DFT results

According to PET-MAD-S 1.6 (machine-learned potential), HfSi₅N₈ (space group I4̄, no. 82) has a formation enthalpy of -1.20 eV per atom.
At the GFN1-xTB (tight binding) level, WTiS2Se2 (space group P3m1) (remark: doubtful: it relaxed to a cell whose proportions differ from the given one's by over 8%) shows a DOS near E_F (about ±0.2 eV) of 0.583 states/eV per atom.